Formula	System	Theory	Remark	Result
reaction Ru(cymene)* + O* → Ru* + cyclo[C(CH(CH3)2)CHCHC(CH3)(O)CHCH]* on Ru(10-15)	cymene: p-cymene	harmonic transition-state theory on rev-vdW-DF2	this method missed its lab check on barriers; only an estimate, as no saddle converged	log10 of the forward reaction rate per site in s⁻¹ at unit coverages and 200 °C -19.2; log10 of the forward reaction rate per site in s⁻¹ at unit coverages and 300 °C -13.7; log10 of the forward reaction rate per site in s⁻¹ at unit coverages and 400 °C -9.8; log10 of the site-normalized backward rate constant in s⁻¹ at unit coverages, 300 °C 0.2
reaction Ir(EtCp)(cod)* → Ir(cyclo[C(CHCH3)CHCHCHCH])(cod)* + H* on Ir(111) precovered with 7.4 O per nm²	1.61 nm² cell, cod: 1,5-cyclooctadiene	harmonic transition-state theory on RPBE//rev-vdW-DF2	includes a transfer of charge that depends on the cell, and is probably overstated; may be too fast, as any rise to the separated fragments isn't counted; the reactant is unbound in this method, so this means little	200 °C forward rate constant, log10(k/s⁻¹) -0.7; 300 °C forward rate constant, log10(k/s⁻¹) 1.7; 400 °C forward rate constant, log10(k/s⁻¹) 3.3
elementary step CH$_3$CH(CH$_2$)CH$_3$* → CH$_3$CH(CH)CH$_3$* + H* at the Al/Co-terminated (110) surface of CoAl	-	harmonic transition-state theory on RPBE//rev-vdW-DF2	-	200 °C forward rate constant, log10(k/s⁻¹) 10.7; 300 °C forward rate constant, log10(k/s⁻¹) 11.1; 400 °C forward rate constant, log10(k/s⁻¹) 11.4; log10 of the site-normalized backward rate constant in s⁻¹ at unit coverages, 300 °C 6.3
the reaction Al(Me-amd)(C2H5)2* → Al(C2H5)2* + Me-amd* on Al-terminated θ-CuAl2(001)	Me-amd: N,N'-dimethylacetamidinate	harmonic transition-state theory on optB88-vdW//rev-vdW-DF2	the same calculation in rev-vdW-DF2 missed its lab check on barriers; a lower path, on which other bonds change too, may exist; DFT didn't follow the whole path	200 °C forward rate constant, log10(k/s⁻¹) -1.3; 300 °C forward rate constant, log10(k/s⁻¹) 1.4; 400 °C forward rate constant, log10(k/s⁻¹) 3.3; log10 of the site-normalized backward rate constant in s⁻¹ at unit coverages, 300 °C 3.0; base-10 logarithm of the reactive sticking coefficient at 300 °C -3.8
the reaction PF3* → PF2* + F* on Si-terminated hexagonal MoSi2(10-11)	-	harmonic transition-state theory on rev-vdW-DF2	this method missed its lab check on barriers	200 °C forward rate constant, log10(k/s⁻¹) 8.4; 300 °C forward rate constant, log10(k/s⁻¹) 9.2; 400 °C forward rate constant, log10(k/s⁻¹) 9.7; base-10 logarithm of the reactive sticking coefficient at 300 °C 0.0
Ta(CO)$_4$* decomposition to Ta(CO)$_3$* and CO* over the N-terminated (10-11) facet of epsilon-TaN	-	harmonic transition-state theory on rev-vdW-DF2	this method missed its lab check on barriers	200 °C forward rate constant, log10(k/s⁻¹) 8.8; 300 °C forward rate constant, log10(k/s⁻¹) 9.4; 400 °C forward rate constant, log10(k/s⁻¹) 9.8; log10 of the site-normalized backward rate constant in s⁻¹ at unit coverages, 300 °C 5.4
reaction Ru(C6H6)* → Ru(cyclo[CCHCHCHCHCH])* + H* on Ru/Si-terminated CsCl-type RuSi(110)	-	harmonic transition-state theory on optB88-vdW//rev-vdW-DF2	the same calculation in rev-vdW-DF2 missed its lab check on barriers	200 °C forward rate constant, log10(k/s⁻¹) -5.0; 300 °C forward rate constant, log10(k/s⁻¹) -2.0; 400 °C forward rate constant, log10(k/s⁻¹) 0.2; log10 of the site-normalized backward rate constant in s⁻¹ at unit coverages, 300 °C 9.6
the reaction N2H4* → 2 NH2* on W(110)	-	harmonic transition-state theory on r2SCAN+rVV10//rev-vdW-DF2	the same calculation in rev-vdW-DF2 missed its lab check on barriers	200 °C forward rate constant, log10(k/s⁻¹) 10.2; 300 °C forward rate constant, log10(k/s⁻¹) 10.8; 400 °C forward rate constant, log10(k/s⁻¹) 11.2; log10 of the site-normalized backward rate constant in s⁻¹ at unit coverages, 300 °C -15.3; base-10 logarithm of the reactive sticking coefficient at 300 °C 0.0
reaction MoCpN* → MoN* + (Cp)* on Mo(110)	-	harmonic transition-state theory on r2SCAN+rVV10//rev-vdW-DF2	the same calculation in rev-vdW-DF2 missed its lab check on barriers	200 °C forward rate constant, log10(k/s⁻¹) 3.4; 300 °C forward rate constant, log10(k/s⁻¹) 5.0; 400 °C forward rate constant, log10(k/s⁻¹) 6.2; log10 of the site-normalized backward rate constant in s⁻¹ at unit coverages, 300 °C 7.8
the reaction CH2NH* → CH2N* + H* on Al-terminated γ-TiAl(110)	-	harmonic transition-state theory on rev-vdW-DF2	this method missed its lab check on barriers	200 °C forward rate constant, log10(k/s⁻¹) 9.9; 300 °C forward rate constant, log10(k/s⁻¹) 10.6; 400 °C forward rate constant, log10(k/s⁻¹) 11.1; log10 of the site-normalized backward rate constant in s⁻¹ at unit coverages, 300 °C 0.2; base-10 logarithm of the reactive sticking coefficient at 300 °C 0.0
F-transfer step from adsorbed SiHF$_2$ to the Rh(211) surface, SiHF$_2$* → SiHF* + F*	-	harmonic transition-state theory on RPBE//rev-vdW-DF2	only an estimate, as no saddle converged; further bonds break past the saddle	200 °C forward rate constant, log10(k/s⁻¹) 3.8; 300 °C forward rate constant, log10(k/s⁻¹) 5.3; 400 °C forward rate constant, log10(k/s⁻¹) 6.4; log10 of the site-normalized backward rate constant in s⁻¹ at unit coverages, 300 °C 6.7
CH$_2$C(CH)NH$_2$* → CH$_2$C(C)NH$_2$* + H* on the Mo/N-terminated β-Mo$_2$N(001) surface	-	harmonic transition-state theory on rev-vdW-DF2	this method missed its lab check on barriers; the program warned about an electronic state	200 °C forward rate constant, log10(k/s⁻¹) 10.5; 300 °C forward rate constant, log10(k/s⁻¹) 11.0; 400 °C forward rate constant, log10(k/s⁻¹) 11.3; log10 of the site-normalized backward rate constant in s⁻¹ at unit coverages, 300 °C 9.1
the reaction CH3N(CH3)CH2CN(CH3)CH3* → CH3N(CH2)CH2CN(CH3)CH3* + H* on Ni(111)	-	harmonic transition-state theory on optB88-vdW//rev-vdW-DF2	the same calculation in rev-vdW-DF2 missed its lab check on barriers	200 °C forward rate constant, log10(k/s⁻¹) 5.2; 300 °C forward rate constant, log10(k/s⁻¹) 6.5; 400 °C forward rate constant, log10(k/s⁻¹) 7.5; log10 of the site-normalized backward rate constant in s⁻¹ at unit coverages, 300 °C 5.4
reaction AlCpCl2* → AlCl2* + (Cp)* on Al/Sc-terminated Al3Sc(111)	-	harmonic transition-state theory on RPBE//rev-vdW-DF2	the surface itself rearranges; no saddle, as the path falls straight to the products	200 °C forward rate constant, log10(k/s⁻¹) 12.6; 300 °C forward rate constant, log10(k/s⁻¹) 12.5; 400 °C forward rate constant, log10(k/s⁻¹) 12.4; log10 of the site-normalized backward rate constant in s⁻¹ at unit coverages, 300 °C 6.1; base-10 logarithm of the reactive sticking coefficient at 300 °C -0.2
reaction Ti(C6H6)* → Ti* + C6H6* on Si-terminated C54-TiSi2(111)	-	harmonic transition-state theory on r2SCAN+rVV10//rev-vdW-DF2	the same calculation in rev-vdW-DF2 missed its lab check on barriers; only an estimate, as no saddle converged	200 °C forward rate constant, log10(k/s⁻¹) -2.9; 300 °C forward rate constant, log10(k/s⁻¹) -0.1; 400 °C forward rate constant, log10(k/s⁻¹) 2.0; log10 of the site-normalized backward rate constant in s⁻¹ at unit coverages, 300 °C 11.7
the reaction CH3NCCH2* → CH2CNCH2* + H* on Si-terminated IrSi(011) (axes b < a < c)	-	harmonic transition-state theory on optB88-vdW//rev-vdW-DF2	the same calculation in rev-vdW-DF2 missed its lab check on barriers	200 °C forward rate constant, log10(k/s⁻¹) -0.4; 300 °C forward rate constant, log10(k/s⁻¹) 1.9; 400 °C forward rate constant, log10(k/s⁻¹) 3.5; log10 of the site-normalized backward rate constant in s⁻¹ at unit coverages, 300 °C 8.0; base-10 logarithm of the reactive sticking coefficient at 300 °C 0.0
surface decomposition of SiF$_2$I$_2$* to SiF$_2$I* + I* on the Si termination of CoSi$_2$(111)	-	harmonic transition-state theory on RPBE//rev-vdW-DF2	the reactant is unbound in this method, so this means little	200 °C forward rate constant, log10(k/s⁻¹) 5.6; 300 °C forward rate constant, log10(k/s⁻¹) 6.8; 400 °C forward rate constant, log10(k/s⁻¹) 7.7
reaction Ti(CH3CH(CH3)O)3(NH3)* → Ti(CH3CH(CH3)O)2(NH3)* + CH3CH(CH3)O* on N/Ti-terminated TiN(100)	-	harmonic transition-state theory on RPBE//rev-vdW-DF2	-	200 °C forward rate constant, log10(k/s⁻¹) 0.2; 300 °C forward rate constant, log10(k/s⁻¹) 2.5; 400 °C forward rate constant, log10(k/s⁻¹) 4.0; log10 of the site-normalized backward rate constant in s⁻¹ at unit coverages, 300 °C 2.4
H-transfer step from adsorbed SiHCl$_2$ to the Cu(111) surface, SiHCl$_2$* → SiCl$_2$* + H*	-	harmonic transition-state theory on RPBE//rev-vdW-DF2	-	200 °C forward rate constant, log10(k/s⁻¹) 11.2; 300 °C forward rate constant, log10(k/s⁻¹) 11.6; 400 °C forward rate constant, log10(k/s⁻¹) 11.9; log10 of the site-normalized backward rate constant in s⁻¹ at unit coverages, 300 °C 10.8
the reaction MoCl3* → MoCl2* + Cl* on Si-terminated Mo3Si(110)	-	harmonic transition-state theory on rev-vdW-DF2	this method missed its lab check on barriers; no saddle was found on the path	200 °C forward rate constant, log10(k/s⁻¹) 11.2; 300 °C forward rate constant, log10(k/s⁻¹) 11.7; 400 °C forward rate constant, log10(k/s⁻¹) 12.0; log10 of the site-normalized backward rate constant in s⁻¹ at unit coverages, 300 °C 11.5
the reaction NH* → H* + N* on Ni-terminated δ-Ni2Si(100) (axes b < a < c)	-	harmonic transition-state theory on RPBE//rev-vdW-DF2	-	200 °C forward rate constant, log10(k/s⁻¹) -2.3; 300 °C forward rate constant, log10(k/s⁻¹) 0.5; 400 °C forward rate constant, log10(k/s⁻¹) 2.4; log10 of the site-normalized backward rate constant in s⁻¹ at unit coverages, 300 °C 5.0
the reaction SiCl2I2* → SiClI2* + Cl* on Ni/Si-terminated NiSi(111)	-	harmonic transition-state theory on RPBE//rev-vdW-DF2	a lower path, on which other bonds change too, may exist; only an estimate, as no saddle converged; the reactant is unbound in this method, so this means little	200 °C forward rate constant, log10(k/s⁻¹) 4.6; 300 °C forward rate constant, log10(k/s⁻¹) 5.9; 400 °C forward rate constant, log10(k/s⁻¹) 6.9
elementary step RhF$_4$* → RhF$_3$* + F* at the Al/Rh-terminated (110) surface of RhAl	-	harmonic transition-state theory on RPBE//rev-vdW-DF2	further bonds break past the saddle	200 °C forward rate constant, log10(k/s⁻¹) 11.9; 300 °C forward rate constant, log10(k/s⁻¹) 12.3; 400 °C forward rate constant, log10(k/s⁻¹) 12.6; log10 of the site-normalized backward rate constant in s⁻¹ at unit coverages, 300 °C 13.0
reaction Ru(acac)2(CO)2* → Ru(acac)2(CO)* + CO* on Al-terminated RuAl(100)	acac: acetylacetonate	harmonic transition-state theory on RPBE//rev-vdW-DF2	the barrier may be far too high, as the path may not begin at the reactant's lowest pose	200 °C forward rate constant, log10(k/s⁻¹) -4.7; 300 °C forward rate constant, log10(k/s⁻¹) -1.4; 400 °C forward rate constant, log10(k/s⁻¹) 0.9; log10 of the site-normalized backward rate constant in s⁻¹ at unit coverages, 300 °C -14.0; base-10 logarithm of the reactive sticking coefficient at 300 °C -10.0
elementary step Ta(CH$_3$)$_3$Cl$_2$* + SiI$_3$* → Ta(CH$_3$)$_3$Cl* + SiClI$_3$* on Si-terminated TaSi$_2$(10-12)	-	harmonic transition-state theory on optB88-vdW//rev-vdW-DF2	the same calculation in rev-vdW-DF2 missed its lab check on barriers	log10 of the forward reaction rate per site in s⁻¹ at unit coverages and 200 °C -6.7; log10 of the forward reaction rate per site in s⁻¹ at unit coverages and 300 °C -3.2; log10 of the forward reaction rate per site in s⁻¹ at unit coverages and 400 °C -0.7; log10 of the site-normalized backward rate constant in s⁻¹ at unit coverages, 300 °C 5.0
H atom transfer from adsorbed CH$_3$CH$_2$CH$_3$ to the Si-terminated (112) surface of tetragonal WSi$_2$, leaving CH$_3$CH$_2$CH$_2$*	-	harmonic transition-state theory on RPBE//rev-vdW-DF2	the reactant is unbound in this method, so this means little	200 °C forward rate constant, log10(k/s⁻¹) -4.3; 300 °C forward rate constant, log10(k/s⁻¹) -1.6; 400 °C forward rate constant, log10(k/s⁻¹) 0.4
H-transfer step from adsorbed CHOH to the Pt(111) surface, CHOH* → COH* + H*	-	harmonic transition-state theory on RPBE//rev-vdW-DF2	-	200 °C forward rate constant, log10(k/s⁻¹) 8.1; 300 °C forward rate constant, log10(k/s⁻¹) 8.9; 400 °C forward rate constant, log10(k/s⁻¹) 9.6; log10 of the site-normalized backward rate constant in s⁻¹ at unit coverages, 300 °C 2.7
the reaction CH3CH2CH3* → CH3CH2CH2* + H* on Si-terminated TiSi(210) (axes b < c < a)	-	harmonic transition-state theory on optB88-vdW//rev-vdW-DF2	the same calculation in rev-vdW-DF2 missed its lab check on barriers	200 °C forward rate constant, log10(k/s⁻¹) 1.2; 300 °C forward rate constant, log10(k/s⁻¹) 3.0; 400 °C forward rate constant, log10(k/s⁻¹) 4.3; log10 of the site-normalized backward rate constant in s⁻¹ at unit coverages, 300 °C 8.0; base-10 logarithm of the reactive sticking coefficient at 300 °C -8.5
H-transfer step from adsorbed C$_2$H$_5$ to the Co(0001) surface, C$_2$H$_5$* → CH$_3$CH* + H*	-	harmonic transition-state theory on r2SCAN+rVV10//rev-vdW-DF2	the same calculation in rev-vdW-DF2 missed its lab check on barriers	200 °C forward rate constant, log10(k/s⁻¹) 6.6; 300 °C forward rate constant, log10(k/s⁻¹) 7.8; 400 °C forward rate constant, log10(k/s⁻¹) 8.6; log10 of the site-normalized backward rate constant in s⁻¹ at unit coverages, 300 °C 7.9
the reaction SiC* → C* + Si* on Si-terminated MnP-type RhSi(011) (axes b < a < c)	-	harmonic transition-state theory on rev-vdW-DF2	this method missed its lab check on barriers; the surface itself rearranges	200 °C forward rate constant, log10(k/s⁻¹) 9.5; 300 °C forward rate constant, log10(k/s⁻¹) 10.1; 400 °C forward rate constant, log10(k/s⁻¹) 10.5
the reaction AlClI3* → AlI3* + Cl* on Al/Ir-terminated IrAl(110)	-	harmonic transition-state theory on optB88-vdW//rev-vdW-DF2	the same calculation in rev-vdW-DF2 missed its lab check on barriers; a bond is so stretched that an adsorbate may be little more than its pieces; the path may rise further; the barrier may be far too high, as the path may not begin at the reactant's lowest pose; only an estimate, as no saddle converged	200 °C forward rate constant, log10(k/s⁻¹) -2.2; 300 °C forward rate constant, log10(k/s⁻¹) 0.3; 400 °C forward rate constant, log10(k/s⁻¹) 2.0
the reaction AlF2I* → AlF2* + I* on Al-terminated Al3Ta(110)	-	harmonic transition-state theory on r2SCAN+rVV10//rev-vdW-DF2	the same calculation in rev-vdW-DF2 missed its lab check on barriers	200 °C forward rate constant, log10(k/s⁻¹) 6.0; 300 °C forward rate constant, log10(k/s⁻¹) 7.3; 400 °C forward rate constant, log10(k/s⁻¹) 8.1; log10 of the site-normalized backward rate constant in s⁻¹ at unit coverages, 300 °C 11.9; base-10 logarithm of the reactive sticking coefficient at 300 °C 0.0